[phonons alone in r²SCAN, at 300 K] BiSc3Te2 [R-3m]: electron λ_mfp(300 K) = 7.89 nm
[r²SCAN] IrCu2Al7 [P4/mnc], (103) surface: surface energy σ = 1.48 J m-2
[r²SCAN] ScZr₂Ni [Cmcm, orthorhombic]: crystal density = 5.97 g cm⁻³, decomposition energy (negative if stable) = 53 meV per atom, crystal binding energy relative to isolated atoms = 5.22 eV atom⁻¹, electronic density of states at the Fermi level N(EF) = 0.93 per eV per atom
[r²SCAN] Ti₆Sn₂P [P6̄2m, hexagonal]: theoretical VBM–CBM gap = 0.00 eV
[r²SCAN] Mg₃Ag₆Zn [P2₁/m, monoclinic]: mean atomic volume = 17.3 Å³/atom
[r²SCAN] Ta6Co16Ge7 [Fm-3m]: mean atomic volume = 12.5 Å³/atom
[r²SCAN] kesterite-type copper zinc tin sulfide: elastic shear modulus = 32 GPa, modulus of elasticity in tension = 85 GPa
[r²SCAN] Ag2SO3 [P21/c], (101) surface: surface energy σ = 0.37 J m-2
[r²SCAN] HfMn₆Ga₂Sn₄ [P6/mmm, hexagonal]: magnetization M = 1.57 Bohr magnetons per atom
[HSE] titanium oxysulfate (TiO(SO₄)) [Pnma, orthorhombic]: electronic part of the relative permittivity (εel) = 3.32, minimum optical phonon frequency at q = 0 = -80 cm⁻¹, maximum zone-center phonon frequency with LO-TO splitting = 1316 cm⁻¹
[r²SCAN] HgSbAs [R3m, rhombohedral]: spectral width of the transparent region above the lowest plasmon frequency = 0.32 eV, spectral width of the hyperbolic region = 0.00 eV, chroma in the L*a*b* color space = 8, CIELAB lightness = 75, redness (a*) = -2, b* (yellowness/blueness) = -8
[r²SCAN] osmium sesquisilicide (Os₂Si₃) [Pbcn, orthorhombic]: magnetization M = 0.00 Bohr magnetons per atom
[r²SCAN] YNbNi₂Sn₂ [R3m, rhombohedral]: magnetization M = 0.00 Bohr magnetons per atom
[r²SCAN] Zn3BeS4 [R3m]: κph,a (300 K, r2SCAN BTE) = 19.30 W/(m·K), lattice thermal conductivity along the b axis at 300 K (BTE, r2SCAN) = 19.30 W/(m·K), c-axis lattice thermal conductivity at 300 K from the Boltzmann transport equation with r2SCAN = 16.86 W/(m·K), r2SCAN BTE mean free path Λ50 at 50% thermal conductivity accumulation at 300 K = 157.8 nm, isotope-pure κph at T = 300 K, averaged over directions (BTE, r2SCAN) = 19.77 W/(m·K), four-phonon scattering fraction for heat-carrying modes at 300 K from the Boltzmann transport equation with r2SCAN = 10.7 %
[r²SCAN+U] Gd₂Ni₂O₅ [P4/mmm, tetragonal]: bulk modulus K = 149 GPa
[r²SCAN] BeSnAsP [Cc], (010) surface: E_vac − E_VBM = 5.24 eV
[r²SCAN] Fe₁₀Al₆B [P3̄1m, trigonal], (112̄1) surface: work function = 4.09 eV
[r²SCAN] Mg₂HfZr₂ [I4/mmm, tetragonal]: mean atomic volume = 22.7 Å³/atom
[r²SCAN+U] BiMg₂FeO₆ [R3, rhombohedral]: theoretical Eg (direct) = 1.71 eV
[r²SCAN] 2H-cuprous aluminate: crystal density = 5.15 g cm⁻³, decomposition energy (negative if stable) = -28 meV per atom, crystal binding energy relative to isolated atoms = 5.58 eV atom⁻¹; vs measured: CuAlO2 (delafossite, R-3m): density = 5.06 g/cm³
[GGA-PBEsol] Ti₆InBi [Pm3̄, cubic]: mean atomic volume = 17.7 Å³/atom
[r²SCAN] Ni₈AlSi₂ [Immm, orthorhombic]: magnetization M = 0.00 Bohr magnetons per atom
[anisotropic Eliashberg theory in r²SCAN] ZrNbSi [Pnma, orthorhombic]: r2SCAN superconducting critical temperature from the anisotropic Eliashberg equations with any spin–orbit coupling (SOC) correction applied = 0.0 K
[r²SCAN] Cu2ZnSnTeSe3 [Cm] (remark: without scattering by electrons): κph,a (300 K, r2SCAN BTE) = 6.78 W/(m·K), lattice thermal conductivity along the b axis at 300 K (BTE, r2SCAN) = 6.43 W/(m·K), c-axis lattice thermal conductivity at 300 K from the Boltzmann transport equation with r2SCAN = 6.31 W/(m·K), isotope-pure κph at T = 300 K, averaged over directions (BTE, r2SCAN) = 6.47 W/(m·K), maximum directional lattice thermal conductivity at 300 K from the Boltzmann transport equation with r2SCAN = 6.78 W/(m·K)